IGZO (space group P2/m, no. 10), Co incorporated on the Ga sublattice, cation-ordered supercell, global-minimum configuration found per charge state by HSE06 (remark: not checked against measurements) => E(0/-) - E_VBM 2.10 eV, pressure dependence of the (0/-1) level above EV, d(ET − EV)/dP 12 meV/GPa, d(EC − ET)/dp, 0/-1 level 12 meV/GPa
Pt(111) with 5.6×10¹⁴ Cl/cm² on its terrace, etch step *PtCl3 + *Cl → PtCl4(g) (the Pt is an adatom, and takes Cl from the terrace), in-plane supercell area: 1.07 nm2 by RPBE//r2SCAN+rVV10 (remark: not checked against measurements; its electronic state is in doubt) => reaction energy excluding product desorption 0.42 eV, reaction energy to the adsorbed product in its lowest form found 0.38 eV